At the transition-state theory on ωB97M-V//r2SCAN+rVV10 with a CCSD(T) cluster correction level, the etch step (*O)3Si(OH) + HF(g) + HF(g) → (*O)3SiF + HF(g) + H2O(g) (HF replacing OH, with a second HF as the proton's relay) on hydroxylated α-cristobalite SiO2(101) surface with a single-silanol density of 4.9 OH/nm² (1.63 nm^2 surface supercell) (remark: r2SCAN+rVV10 missed its lab check on barriers; the products lie above the transition state) shows a log10 of the first-order rate constant in s⁻¹ for reaction of the adsorbed reactant at 25 °C of -4.0, a log10 of the first-order rate constant in s⁻¹ for reaction of the adsorbed reactant at 250 °C of 2.6 and a log10 of the first-order rate constant in s⁻¹ for reaction of the adsorbed reactant at 600 °C of 6.1.
According to transition-state theory on HSE06-D3(BJ)//r2SCAN+rVV10, the reaction GeH2* → Ge* + H2(g) (elimination from an adsorbed fragment; the group's H leaves with one of its own H atoms) bridging neighbouring atoms of two dimers in one row (Ge and Ge) on Si(001)-(2×1) with first-layer atoms of Ge and all other surface sites capped by H (periodic surface cell, 2.36 nm²) (remark: not checked against measurements; a lower path may exist) has a log₁₀ of the first-order rate constant for barrier crossing at 400 °C, in s⁻¹ of 1.7, a log₁₀ of the first-order rate constant for barrier crossing at 600 °C, in s⁻¹ of 4.5, a log₁₀ of the first-order rate constant for barrier crossing at 800 °C, in s⁻¹ of 6.3 and a log₁₀ of the first-order rate constant for barrier crossing at 1000 °C, in s⁻¹ of 7.5.
At the transition-state theory on HSE06-D3(BJ)//r2SCAN+rVV10 with a ωB97M-V cluster correction level, the reaction SiHCl* → Si* + HCl(g) (elimination from an adsorbed fragment; the group's Cl leaves with one of its own H atoms) bridging the two atoms of one dimer (Si and Si) on otherwise H-saturated Si(001)(2×1) (periodic surface cell, 2.36 nm²) (remark: not checked against measurements) shows a log₁₀ of the first-order rate constant for barrier crossing at 400 °C, in s⁻¹ of -6.2, a log₁₀ of the first-order rate constant for barrier crossing at 600 °C, in s⁻¹ of -1.6, a log₁₀ of the first-order rate constant for barrier crossing at 800 °C, in s⁻¹ of 1.3 and a log₁₀ of the first-order rate constant for barrier crossing at 1000 °C, in s⁻¹ of 3.3.
According to transition-state theory on rev-vdW-DF2//r2SCAN+rVV10, the reaction Ge-H* + Sn(NMe2)4 → Ge-Sn(NMe2)3* + HNMe2 (ligand exchange on a hydrogen-ended surface) on H-covered Ge(100)-(2×1) at 1 ML (one H per dimer atom) (periodic surface cell, 1.28 nm²) (remark: not checked against measurements) has a log₁₀ of the first-order rate constant for reaction from the adsorbed state, in s⁻¹, at 100 °C of 11.3, a log₁₀ of the first-order rate constant for reaction from the adsorbed state, in s⁻¹, at 200 °C of 11.6, a log₁₀ of the first-order rate constant for reaction from the adsorbed state, in s⁻¹, at 300 °C of 11.7 and a log₁₀ of the first-order rate constant for reaction from the adsorbed state, in s⁻¹, at 400 °C of 11.9.
According to transition-state theory on HSE06-D3(BJ)//r2SCAN+rVV10, the reaction SiH2Cl* + H* → SiH2* + HCl(g) (elimination from an adsorbed fragment; the group's Cl leaves with the other site's H) at an atom of a step's edge and the lower terrace's nearest (C-SiH2Cl and Si-H) on bilayer-stepped 4H-SiC(0001), otherwise H-saturated (periodic surface cell, 2.62 nm²) (remark: not checked against measurements; the reference surface relaxed to a lower form) has a log₁₀ of the first-order rate constant for barrier crossing at 1100 °C, in s⁻¹ of 5.1, a log₁₀ of the first-order rate constant for barrier crossing at 1350 °C, in s⁻¹ of 6.5 and a log₁₀ of the first-order rate constant for barrier crossing at 1600 °C, in s⁻¹ of 7.5.
According to transition-state theory on HSE06-D3(BJ)//r2SCAN+rVV10 with a ωB97M-V cluster correction, the reaction N-H* + SiH2Cl2 → N-SiHCl2* + H2 (first ligand exchange) on β-Si3N4(0001) with respective NH2 and NH surface densities of 6.0 and 6.0 nm⁻² (slab area 1.50 nm² per cell) (remark: r2SCAN+rVV10 missed its lab check on barriers; other bonds change too) has a log10 of the first-order rate constant in s⁻¹ for barrier crossing from the adsorbed state at 300 °C of 0.5 and a log10 of the first-order rate constant in s⁻¹ for barrier crossing from the adsorbed state at 400 °C of 2.1.